- GaGe5 (P-6m2): HSE12s DOS within ~0.2 eV of EF 0.436 states/eV per atom
- AgCu3ScMg (R3m): DFT-HSE06 DOS within ~0.2 eV of EF 0.427 states/eV per atom
- Cd3Zr (P4/mmm): DFT (LDA) DOS within ~0.2 eV of EF 0.439 states/eV per atom, mean Fermi speed 6.609 10⁵ m/s
- RuTe5 (Cmmm), at 1.5 GPa: DFT (LDA) DOS within ~0.2 eV of EF 0.633 states/eV per atom
- Pt3PdHf2 (P4mm), with the lattice vectors of Hf2PdAu3: AM05 DOS within ~0.2 eV of EF 0.560 states/eV per atom
- IrCu (Pm-3m): WC DOS within ~0.2 eV of EF 1.753 states/eV per atom, mean Fermi speed 3.136 10⁵ m/s
- TiAl3-type Pd3Ta: DFT-r2SCAN DOS within ~0.2 eV of EF 0.339 states/eV per atom, mean Fermi speed 5.589 10⁵ m/s, free-carrier plasma energy averaged over all directions 4.547 eV, ωp (basal plane) 4.783 eV, unscreened plasma frequency along c 4.033 eV, ρ0λ averaged over transport directions 15.02 10⁻¹⁶ Ω m²
- ZrRu4Si3 (P4/mmm): DFT-PBEsol DOS within ~0.2 eV of EF 0.228 states/eV per atom, GH 99.73 GPa, modulus of elasticity (Hill average) 264.8 GPa, C11 395.8 GPa, C12 198.4 GPa, C13 180.7 GPa
- Cu3S (Cmcm): DFT-HSE06 (remark: doubtful: it relaxed to a cell whose proportions differ from the given one's by over 8%) DOS within ~0.2 eV of EF 0.303 states/eV per atom
- ordered Mo0.75W0.25N (P-6m2), uniaxial strain ∥ [11-20]: +0.8%: DFT-r2SCAN DOS within ~0.2 eV of EF 0.511 states/eV per atom, strain energy per atom 1.089 meV/atom, σ (uniaxial, tension positive) 4.224 GPa
- CuSnAsSb (R3m): PBEsol+D3(BJ) DOS within ~0.2 eV of EF 0.470 states/eV per atom, mean Fermi speed 5.319 10⁵ m/s
- RuB2 (Pmmn), (010)-plane biaxial strain: -0.5%: DFT (LDA) DOS within ~0.2 eV of EF 0.210 states/eV per atom
- Ti3NiRh2 (P4/mmm), on the lattice of Ti3IrRh2: PBEsol+SOC DOS within ~0.2 eV of EF 1.389 states/eV per atom
- Cd3Zr2 (P4/nmm): vdW-DF-cx (remark: doubtful) DOS within ~0.2 eV of EF 0.699 states/eV per atom
- Zn3Cu2Sc3 (P-62m), with the lattice vectors of Sc3Pd2Zn3: DFT-HSE06 DOS within ~0.2 eV of EF 0.696 states/eV per atom
- CuAuSn (R-3m): PBEsol+D3(BJ) DOS within ~0.2 eV of EF 0.353 states/eV per atom
- LiCuPt2 (Fm-3m): LDA (VWN) DOS within ~0.2 eV of EF 0.754 states/eV per atom, mean Fermi speed 3.716 10⁵ m/s
- ordered Ga0.2Al0.8P0.8Sb0.2 (R3m): DFT-PBEsol DOS within ~0.2 eV of EF 0.046 states/eV per atom, GH 39.28 GPa, modulus of elasticity (Hill average) 100.5 GPa, C11 132.5 GPa, C12 48.97 GPa, C13 42.06 GPa
- Ga3Ru4Mn (R-3m), with the lattice vectors of MnCo4Ga3: DFT-PBEsol DOS within ~0.2 eV of EF 0.578 states/eV per atom, spin polarization near the Fermi level 16.57 %, maximum spin magnetic moment on a single atom 2.233 μ_B
- FeMn2Si (P4/mmm): PBEsol+SOC DOS within ~0.2 eV of EF 0.944 states/eV per atom, maximum spin magnetic moment on a single atom 1.991 μ_B, maximum absolute local orbital moment 0.042 μ_B
- LaPtZn (P-6m2): TM DOS within ~0.2 eV of EF 0.637 states/eV per atom, mean Fermi speed 4.670 10⁵ m/s
- PdMoTiZr (F-43m), with the lattice vectors of ZrTiMoCu: DFT-HSE06 DOS within ~0.2 eV of EF 0.344 states/eV per atom, mean Fermi speed 4.829 10⁵ m/s
- ordered W0.5Mo0.5 (Cmme): DFT-r2SCAN DOS within ~0.2 eV of EF 0.491 states/eV per atom, mean Fermi speed 7.652 10⁵ m/s
- D022 Al3Nb, uniaxial strain ∥ [100]: -1%: MS-B86bl DOS within ~0.2 eV of EF 0.153 states/eV per atom, mean Fermi speed 2.901 10⁵ m/s, strain energy per atom 1.112 meV/atom, σ (uniaxial, tension positive) -2.145 GPa